Simulation summary

When crystalline NbTa on top of a-HfO₂, with 7 O/nm² at the interface is calculated with DFT (r2SCAN) (remark: a learned potential made the glass), the separated-electrode WF is 4.962 eV and the unrelaxed W_sep is 2.336 J/m².
When crystalline Ta3NbC4 on amorphous HfO2 with 7 O/nm² between them is calculated with DFT (r2SCAN) (remark: a learned potential made the glass), the separated-electrode WF is 5.440 eV.
We ran DFT (r2SCAN) on Au₃Ni on top of a-HfO₂ (remark: a learned potential made the glass) and found that its separated-electrode WF is 4.998 eV and its unrelaxed W_sep is 0.907 J/m².
When largely disordered RuTl on top of a-HfO₂, with 2 O/nm² at the interface is calculated with DFT (r2SCAN) (remark: a learned potential made the glass), the separated-electrode WF is 4.294 eV and the unrelaxed W_sep is 1.334 J/m².
We ran DFT (r2SCAN) on crystalline MgMo on top of a-ZrO₂, with 2 O/nm² at the interface (remark: a learned potential made the glass) and found that its separated-electrode WF is 3.812 eV and its unrelaxed W_sep is 3.041 J/m².
When largely disordered BeTi on top of a-Al₂O₃, with 2 O/nm² at the interface is calculated with DFT (r2SCAN) (remark: a learned potential made the glass), the separated-electrode WF is 3.766 eV and the unrelaxed W_sep is 3.666 J/m².
When largely disordered Tl on top of a-HfSiO₄, with 7 O/nm² at the interface is calculated with DFT (r2SCAN) (remark: a learned potential made the glass), the separated-electrode WF is 3.490 eV.
When largely disordered MgZn on top of a-Al₂O₃ is calculated with DFT (r2SCAN) (remark: a learned potential made the glass), the separated-electrode WF is 3.587 eV and the unrelaxed W_sep is 2.099 J/m².
We ran DFT (r2SCAN) on Mn₃Pt on top of a-HfSiO₄ (remark: a learned potential made the glass) and found that its separated-electrode WF is 4.493 eV and its unrelaxed W_sep is 1.162 J/m².
We ran DFT (r2SCAN) on CrTi on top of a-HfO₂ (remark: a learned potential made the glass) and found that its separated-electrode WF is 3.563 eV and its unrelaxed W_sep is 3.685 J/m².
We ran DFT (r2SCAN) on Co₃In on top of a-HfSiO₄ (remark: a learned potential made the glass) and found that its separated-electrode WF is 4.235 eV and its unrelaxed W_sep is 0.391 J/m².
When crystalline NbZrC2 on amorphous HfO2 with 2 O/nm² between them is calculated with DFT (r2SCAN) (remark: a learned potential made the glass), the separated-electrode WF is 5.303 eV and the unrelaxed W_sep is 2.938 J/m².